Calculated properties

gas-phase dissociative ionization e⁻ + GeMe2Cl → GeMe2 + Cl⁺ + 2 e⁻ by r²SCAN-D4//ωB97X-D3(BJ) (remark: not checked against measurements; a structure keeps a stray imaginary mode) -> thermodynamic energy threshold E$_{thr}$ at 0 K 16.39 eV
reaction Co(CH2CHCH2)(CO)3* → Co(CH2CHCH2)(CO)2* + CO* on Co/Si-terminated CoSi(100) precovered with 3.8 CO per nm², lateral cell area: 1.56 nm² by harmonic transition-state theory on RPBE//rev-vdW-DF2 (remark: an adsorbed state may be short-lived; the barrier may be too high, as the path starts above the reactants' lowest state; an earlier saddle may be higher) -> common logarithm of the rate constant of the back reaction in s⁻¹ per site, at 300 °C and unit coverages -7.5
the gas-phase dissociation SiBrI → SiBr + I by CCSD(T)//ωB97X-D3(BJ) (remark: not checked against measurements) -> bond dissociation energy D_0 2.82 eV
the gas-phase dissociative ionization e⁻ + RuCp(allyl) → Ru(allyl)⁺ + Cp + 2 e⁻ by PBE0-D3(BJ)//ωB97X-D3(BJ) (remark: not checked against measurements) -> thermodynamic energy threshold E$_{thr}$ at 0 K 10.77 eV